Simulation summary

formula & space group & case & functional & remark & result \\
\hline
gaseous S(OMe)2 & - & name: dimethoxosulfur & ωB97M-V//ωB97X-D3(BJ) & - & energy of the relaxed cation relative to the cation at the neutral geometry -0.60 eV \\
amorphous InGaZnO4 with 6.9 OH per nm² & - & surface Ga atom (bonded to 5 O; 1.8 Å below the surface's top heavy atom) & r2SCAN ΔSCF on r2SCAN+rVV10 geometries & its lab check passed, but had no case like this; one small patch, and a learned potential made the glass; the surface is metastable, as it has a lower form & XPS chemical shift of Ga 2p3/2 from the substrate component 0.54 eV; ΔBE_initial(Ga 2p3/2) vs. substrate peak 0.10 eV; relaxation contribution to the Ga 2p3/2 chemical shift with respect to the substrate peak 0.44 eV \\
amorphous In-Ga-Zn oxide (In:Ga:Zn = 1:3:6) & - & Zn atom (bonded to 3 O; to 4 O without the defect; 2.33 Å from the defect) at an O vacancy holding one H (charge +1; as H on metal; the missing O was bonded to 1 Ga and 3 Zn; nearest metals Zn at 1.8 Å, Zn at 1.9 Å, Zn at 2.3 Å, Ga at 2.8 Å and Zn at 3.3 Å) & DFT (r2SCAN) & not checked against measurements; a learned potential made the glass; without the cell's charged background, about 0.2 eV higher per unit of positive charge; with the core hole its sign may differ & initial-state Zn 1s core-level shift (CLS) from the mean Zn binding energy in the defect-free film 0.72 eV; initial-state ΔBE(Zn 1s) vs. the same atom without the defect 0.68 eV \\
ordered Hf$_{0.5}$Zr$_{0.5}$O$_2$ & Pc, monoclinic & C-on-O substitution (C$_{O}$), polar orthorhombic phase, Hf and Zr in alternate (001) planes, charge +3, spin 1/2, on the O site with 2 Hf and 2 Zr at a mean 2.19 Å, about C1 symmetry, nucleus: O with 1 C at 1.38 Å, 2 Zr at 2.16 to 2.48 Å and 1 Hf at 2.29 Å, 1.38 Å from the atom with the most spin & r2SCAN on HSE06 geometries & - & ¹⁷O nuclear quadrupole coupling e²Qq/h -6.61 MHz; ∫(ρ↑ − ρ↓) dV over the atom's Voronoi cell 0.086 electrons \\
W3CoB3 & Cmcm & r2SCAN structure, axes a < b < c & HSE06 + Boltzmann transport with a constant mean free path & not checked against measurements & transverse ordinary magnetoresistance Δρ/ρ$_0$ (three-axis mean, B × mean free path = 100 T·nm) 4.6 %; transverse ordinary magnetoresistance Δρ/ρ$_0$ (three-axis mean, B × mean free path = 1000 T·nm) 97 %; orbital Δρ$_∥$/ρ$_0$ averaged over three axes at Bℓ = 100 T·nm 2.5 %; orbital Δρ$_∥$/ρ$_0$ averaged over three axes at Bℓ = 1000 T·nm 35 % \\
Si(111), with one F on each top Si atom & - & etch step (*Si)3Si• + CH3Cl(g) → (*Si)3SiCl + CH3(g) (the dangling bond taking Cl from CH3Cl), 1.15 nm² cell & HSE06-D3(BJ)//r2SCAN+rVV10 & this method missed its lab check on barriers; semilocal DFT tends to lower or remove radicals' barriers & intrinsic barrier from the adsorbed state 0.40 eV; energy of the TS referenced to the separated reactants 0.05 eV; E$_{TS}$ − E$_{products}$(ads) 0.56 eV; overall barrier including desorption (largest rise from any state to a later one) 0.40 eV \\
gas-phase dissociation PdCl2(PMe3)⁺ → PdCl(PMe3) + Cl⁺ & - & - & ωB97M-V//ωB97X-D3(BJ) & not checked against measurements & dissociation energy at 0 K 7.51 eV \\
cyclo[C(CHCH$_3$)CHCHCHCHCH](ads) on Ru(10$\bar{1}$1) & - & - & r2SCAN+rVV10//rev-vdW-DF2 & the same calculation in rev-vdW-DF2 missed its lab check & formation energy relative to CH$_4$(g) and H$_2$(g) 5.42 eV \\